With DD-RSH-CAM, we obtain for zinc tungsten chloride (Zn3WCl12) [No. 162] a calculated band gap by DD-RSH-CAM of 3.83 eV.

With RPBE, we obtain for the (0001) surface of tungsten iron phosphide (WFeP2) [No. 194] a barrier to splitting gaseous CO in RPBE of 1.37 eV, a barrier to splitting adsorbed CO in RPBE of 3.12 eV, a transition-state energy for splitting CO in RPBE of 1.37 eV, an adsorption energy of whole CO in RPBE of -1.76 eV and an energy of CO's fragments side by side in RPBE of -0.40 eV.

With r2SCAN+rVV10, we obtain for the (100) surface of potassium beryllium oxide (K2BeO2) [No. 14] a surface energy of 0.52 J/m².

With r2SCAN, we obtain for the (0001) surface of BaTh2As3 [P-3m1] a work function of 1.83 eV.

With r2SCAN+rVV10, we obtain for silver titanium sulfide (Ag4TiS4) [No. 121] a formation energy of -0.56 eV per atom.

Calculations on the (001) surface of strontium rhodium phosphide (SrRh2P2) [No. 139] (a different cut) with r2SCAN yield a surface energy of 0.84 J/m².

With r2SCAN, we obtain for MoB2P4 [No. 186] a magnetic moment of 0.00 μB per atom.

Calculations on the (110) cubic perovskite NiCaH3 surface (nonmagnetic calculation) with r2SCAN+rVV10 yield a work function of 3.45 eV.

With our DFT code (PBEsol), we obtain for Si: silicon with 3 H added, structure 74cd87 an energy from the start of -0.26 eV.

With r2SCAN, we obtain for Rh2GaSn3 intermetallic [No. 65] a volume of 19.1 Å³ per atom.

Calculations on beryllium-doped BAs with a dopant concentration of 10^18.72 cm⁻³, grown at 900 °C and anion share 0.33 with HSE (25% exact exchange, 33% in cubic BN) defect energies in mass action (remark: an upper limit) yield a log10 of the compensating charge per cm³ of 12.

Calculations on Cu2TlICl2 [No. 11] with HSE06 yield a calculated least direct gap of 3.31 eV.

With r2SCAN, we obtain for zirconium platinum germanide (ZrPtGe) [No. 62] a magnetic moment of 0.00 μB per atom.

Calculations on GaSb, doped with 10^20.7 cm⁻³ Zn, grown at 700 °C with anion share 0.75 and 10^−1 bar of hydrogen, annealed at 400 °C with VASP (PBEsol with hybrid band edges) yield a log10 of the holes per cm³ of 20.63 and an acceptor level of 0.0107 eV.

With VASP (PBEsol with hybrid band edges), we obtain for SnS, doped with 10^18.4 cm⁻³ Na, grown at 700 °C with anion share 1 (remark: in holes, at the solubility limit) a log10 of the doping limit per cm³ of 20.55.

With r2SCAN, we obtain for ReMnRh2 intermetallic [No. 123] a volume of 14.0 Å³ per atom.